First-principles data

With HSE06 hybrid DFT, we obtain for an AgHfZn(10-10) slab in P-62m (slab thickness = 20.1 Å) a calculated E_gap of 0.00 eV.
With SOGGA, we obtain for N incorporated on the S sublattice (site 5 of 10) in Mo2NbS10Ta2 in P1 (on 1 of 20 sublattice sites) (remark: doubtful: it includes the strain energy of another functional's geometry) a substitution energy E_sub of 1.29 eV.
Calculations on Al substituting for Cr in MgCoCrS4 in Imma (1 in 4) with r2SCAN meta-GGA yield a total magnetization of the cell of 9 Bohr magnetons and a largest local spin magnetic moment μ_spin of 2.855 Bohr magnetons.
With DFT (PBEsol), we obtain for Ba5Ga5Si in P-6m2 (remark: doubtful) an electronic DOS in a window of about ±0.4 eV centered on the Fermi energy of 0.421 states/eV per atom.